With transition-state theory on RPBE with rev-vdW-DF2's prefactor, we obtain for a single Sn adatom on bare Ti-terminated TiN(111) (remark: the same calculation in r2SCAN+rVV10 missed its lab check on barriers; the program warned about an electronic state; the slab's magnetism may be an artefact) an adatom hop rate per path along the easy diffusion direction at 25 °C of 2.7e+10 s⁻¹ and an adatom hop rate per path along the easy diffusion direction at 100 °C of 6e+10 s⁻¹. With transition-state theory on RPBE with r2SCAN+rVV10's prefactor, we obtain for a single Ag adatom on Al(100) (remark: the same calculation in r2SCAN+rVV10 missed its lab check on barriers) an adatom hop rate per path along the easy diffusion direction at 25 °C of 16000 s⁻¹, an adatom hop rate per path along the easy diffusion direction at 100 °C of 730000 s⁻¹, an adatom hop rate per path along the easy diffusion direction at 250 °C of 5.7e+07 s⁻¹ and an adatom hop rate per path along the easy diffusion direction at 400 °C of 6.4e+08 s⁻¹. Calculations on a rhenium adatom on titanium (0001) with transition-state theory on r2SCAN+rVV10 with PBEsol's prefactor (remark: this method missed its lab check on barriers) yield an adatom hop rate per path along the easy diffusion direction at 25 °C of 5.7e+08 s⁻¹, an adatom hop rate per path along the easy diffusion direction at 100 °C of 2.9e+09 s⁻¹, an adatom hop rate per path along the easy diffusion direction at 250 °C of 1.8e+10 s⁻¹ and an adatom hop rate per path along the easy diffusion direction at 400 °C of 5.1e+10 s⁻¹. With transition-state theory on PBEsol, we obtain for a single Ag adatom on Zr(0001) (remark: the same calculation in r2SCAN+rVV10 missed its lab check on barriers; only a scale, as the barrier is under 3 kT) an adatom hop rate per path along the easy diffusion direction at 25 °C of 1.9e+11 s⁻¹, an adatom hop rate per path along the easy diffusion direction at 100 °C of 2.8e+11 s⁻¹, an adatom hop rate per path along the easy diffusion direction at 250 °C of 4.4e+11 s⁻¹ and an adatom hop rate per path along the easy diffusion direction at 400 °C of 5.7e+11 s⁻¹. Calculations on a sodium adatom on rhodium (100) with transition-state theory on RPBE with r2SCAN+rVV10's prefactor (remark: the same calculation in r2SCAN+rVV10 missed its lab check on barriers; only a scale, as the barrier is under 3 kT) yield an adatom hop rate per path along the easy diffusion direction at 250 °C of 1.6e+11 s⁻¹ and an adatom hop rate per path along the easy diffusion direction at 400 °C of 2.8e+11 s⁻¹. Calculations on an isolated W adatom on Ta(110) with 25% Mn in the top layer with transition-state theory on PBEsol (remark: not checked against measurements; a lower site may have been missed; the clean slab's structure differs between functionals; the added element's arrangement is assumed) yield an adatom hop rate per path along the easy diffusion direction at 25 °C of 3.8e-23 s⁻¹, an adatom hop rate per path along the easy diffusion direction at 100 °C of 3.9e-16 s⁻¹, an adatom hop rate per path along the easy diffusion direction at 250 °C of 3.9e-08 s⁻¹ and an adatom hop rate per path along the easy diffusion direction at 400 °C of 0.0010 s⁻¹. With transition-state theory on RPBE with PBEsol's prefactor, we obtain for a germanium adatom on palladium (100) (remark: the same calculation in r2SCAN+rVV10 missed its lab check on barriers; the program warned about an electronic state; the slab's magnetism may be an artefact) an adatom hop rate per path along the easy diffusion direction at 25 °C of 4.1e-06 s⁻¹, an adatom hop rate per path along the easy diffusion direction at 100 °C of 0.017 s⁻¹, an adatom hop rate per path along the easy diffusion direction at 250 °C of 240 s⁻¹ and an adatom hop rate per path along the easy diffusion direction at 400 °C of 48000 s⁻¹. With transition-state theory on PBEsol, we obtain for a boron adatom on hafnium (0001) (remark: the same calculation in r2SCAN+rVV10 missed its lab check on barriers) an adatom hop rate per path along the easy diffusion direction at 25 °C of 25000 s⁻¹, an adatom hop rate per path along the easy diffusion direction at 100 °C of 1.4e+06 s⁻¹, an adatom hop rate per path along the easy diffusion direction at 250 °C of 1.3e+08 s⁻¹ and an adatom hop rate per path along the easy diffusion direction at 400 °C of 1.7e+09 s⁻¹. With transition-state theory on r2SCAN+rVV10, we obtain for an isolated Co adatom on Cu(100) with 25% Pd in the top layer (remark: not checked against measurements; the added element's arrangement is assumed) an adatom hop rate per path along the easy diffusion direction at 25 °C of 52 s⁻¹, an adatom hop rate per path along the easy diffusion direction at 100 °C of 8000 s⁻¹, an adatom hop rate per path along the easy diffusion direction at 250 °C of 2.5e+06 s⁻¹ and an adatom hop rate per path along the easy diffusion direction at 400 °C of 5.9e+07 s⁻¹. With transition-state theory on r2SCAN+rVV10, we obtain for a boron adatom on platinum (100) (remark: this method missed its lab check on barriers; the saddle lies beneath the surface; the prefactor is assumed, and may be tenfold off) an adatom hop rate per path along the easy diffusion direction at 25 °C of 7.8e-12 s⁻¹, an adatom hop rate per path along the easy diffusion direction at 100 °C of 6.2e-07 s⁻¹, an adatom hop rate per path along the easy diffusion direction at 250 °C of 0.26 s⁻¹ and an adatom hop rate per path along the easy diffusion direction at 400 °C of 360 s⁻¹. With transition-state theory on HSE06//r2SCAN+rVV10 with r2SCAN+rVV10's prefactor, we obtain for a single Ga adatom on monolayer MoTe2 (remark: the same calculation in r2SCAN+rVV10 missed its lab check on barriers) an adatom hop rate per path along the easy diffusion direction at 25 °C of 1.5e+06 s⁻¹, an adatom hop rate per path along the easy diffusion direction at 100 °C of 3.1e+07 s⁻¹, an adatom hop rate per path along the easy diffusion direction at 250 °C of 9.6e+08 s⁻¹ and an adatom hop rate per path along the easy diffusion direction at 400 °C of 6.4e+09 s⁻¹. Calculations on a lone Mg adatom on the H-terminated diamond(111) surface, one H per top-layer C atom with transition-state theory on PBEsol (remark: the same calculation in r2SCAN+rVV10 missed its lab check on barriers; a barrier under about 0.01 eV isn't resolved; the prefactor is assumed, and may be tenfold off; only a scale, as the barrier is under 3 kT) yield an adatom hop rate per path along the easy diffusion direction at 25 °C of 6.2e+12 s⁻¹, an adatom hop rate per path along the easy diffusion direction at 100 °C of 7.8e+12 s⁻¹, an adatom hop rate per path along the easy diffusion direction at 250 °C of 1.1e+13 s⁻¹ and an adatom hop rate per path along the easy diffusion direction at 400 °C of 1.4e+13 s⁻¹. Calculations on a single Co adatom on Ru(0001) with Zr in a quarter of its top layer with transition-state theory on PBEsol with r2SCAN+rVV10's prefactor (remark: not checked against measurements; the added element's arrangement is assumed) yield an adatom hop rate per path along the easy diffusion direction at 25 °C of 5.8e-07 s⁻¹, an adatom hop rate per path along the easy diffusion direction at 100 °C of 0.0038 s⁻¹, an adatom hop rate per path along the easy diffusion direction at 250 °C of 85 s⁻¹ and an adatom hop rate per path along the easy diffusion direction at 400 °C of 22000 s⁻¹. With transition-state theory on rev-vdW-DF2 with r2SCAN+rVV10's prefactor, we obtain for a single Ir adatom on F-terminated Si(111) (one F per surface Si atom) (remark: the same calculation in r2SCAN+rVV10 missed its lab check on barriers; it lies within the top layers, so is no ordinary adatom; the saddle lies beneath the surface; an idealized termination) an adatom hop rate per path along the easy diffusion direction at 25 °C of 32000 s⁻¹, an adatom hop rate per path along the easy diffusion direction at 100 °C of 1.2e+06 s⁻¹, an adatom hop rate per path along the easy diffusion direction at 250 °C of 7.8e+07 s⁻¹ and an adatom hop rate per path along the easy diffusion direction at 400 °C of 7.8e+08 s⁻¹. With transition-state theory on HSE06//r2SCAN+rVV10 with r2SCAN+rVV10's prefactor, we obtain for an individual Pb atom on an uncovered InP(110) substrate (remark: the same calculation in r2SCAN+rVV10 missed its lab check on barriers) an adatom hop rate per path along the easy diffusion direction at 25 °C of 170000 s⁻¹, an adatom hop rate per path along the easy diffusion direction at 100 °C of 4.1e+06 s⁻¹, an adatom hop rate per path along the easy diffusion direction at 250 °C of 1.6e+08 s⁻¹ and an adatom hop rate per path along the easy diffusion direction at 400 °C of 1.2e+09 s⁻¹. Calculations on a single Ni adatom on monolayer h-BN with transition-state theory on PBEsol (remark: the same calculation in r2SCAN+rVV10 missed its lab check on barriers; the prefactor is assumed, and may be tenfold off) yield an adatom hop rate per path along the easy diffusion direction at 25 °C of 1.6e+07 s⁻¹, an adatom hop rate per path along the easy diffusion direction at 100 °C of 2.6e+08 s⁻¹, an adatom hop rate per path along the easy diffusion direction at 250 °C of 7.1e+09 s⁻¹ and an adatom hop rate per path along the easy diffusion direction at 400 °C of 4.7e+10 s⁻¹. Calculations on a single Mn adatom on Nb(100) with transition-state theory on RPBE with r2SCAN+rVV10's prefactor (remark: the same calculation in r2SCAN+rVV10 missed its lab check on barriers; functionals disagree on its spin) yield an adatom hop rate per path along the easy diffusion direction at 25 °C of 0.00059 s⁻¹, an adatom hop rate per path along the easy diffusion direction at 100 °C of 0.87 s⁻¹, an adatom hop rate per path along the easy diffusion direction at 250 °C of 3600 s⁻¹ and an adatom hop rate per path along the easy diffusion direction at 400 °C of 360000 s⁻¹. Calculations on a magnesium adatom on tungsten (211) with transition-state theory on PBEsol (remark: the same calculation in r2SCAN+rVV10 missed its lab check on barriers) yield an adatom hop rate per path along the easy diffusion direction at 25 °C of 1.9e+08 s⁻¹, an adatom hop rate per path along the easy diffusion direction at 100 °C of 1.3e+09 s⁻¹, an adatom hop rate per path along the easy diffusion direction at 250 °C of 1.2e+10 s⁻¹ and an adatom hop rate per path along the easy diffusion direction at 400 °C of 4.2e+10 s⁻¹. With transition-state theory on rev-vdW-DF2 with r2SCAN+rVV10's prefactor, we obtain for a single Ag adatom on monolayer WS2 (remark: the same calculation in r2SCAN+rVV10 missed its lab check on barriers; only a scale, as the barrier is under 3 kT) an adatom hop rate per path along the easy diffusion direction at 25 °C of 1.1e+11 s⁻¹, an adatom hop rate per path along the easy diffusion direction at 100 °C of 1.6e+11 s⁻¹, an adatom hop rate per path along the easy diffusion direction at 250 °C of 2.6e+11 s⁻¹ and an adatom hop rate per path along the easy diffusion direction at 400 °C of 3.3e+11 s⁻¹. With transition-state theory on PBEsol with r2SCAN+rVV10's prefactor, we obtain for a single palladium atom supported on bare m-HfO2(-111) (remark: the same calculation in r2SCAN+rVV10 missed its lab check on barriers) an adatom hop rate per path along the easy diffusion direction at 25 °C of 42 s⁻¹, an adatom hop rate per path along the easy diffusion direction at 100 °C of 6600 s⁻¹, an adatom hop rate per path along the easy diffusion direction at 250 °C of 2.1e+06 s⁻¹ and an adatom hop rate per path along the easy diffusion direction at 400 °C of 5.2e+07 s⁻¹. Calculations on a silicon adatom on magnesium (0001) with transition-state theory on r2SCAN+rVV10 (remark: this method missed its lab check on barriers) yield an adatom hop rate per path along the easy diffusion direction at 25 °C of 4e+10 s⁻¹ and an adatom hop rate per path along the easy diffusion direction at 100 °C of 1.1e+11 s⁻¹. With transition-state theory on r2SCAN+rVV10, we obtain for an antimony adatom on zinc (0001) (remark: this method missed its lab check on barriers; only a scale, as the barrier is under 3 kT) an adatom hop rate per path along the easy diffusion direction at 250 °C of 1.2e+11 s⁻¹ and an adatom hop rate per path along the easy diffusion direction at 400 °C of 2.3e+11 s⁻¹. Calculations on a silver adatom on rhenium (0001) with transition-state theory on PBEsol with r2SCAN+rVV10's prefactor (remark: the same calculation in r2SCAN+rVV10 missed its lab check on barriers; only a scale, as the barrier is under 3 kT) yield an adatom hop rate per path along the easy diffusion direction at 250 °C of 8.7e+10 s⁻¹ and an adatom hop rate per path along the easy diffusion direction at 400 °C of 1.6e+11 s⁻¹.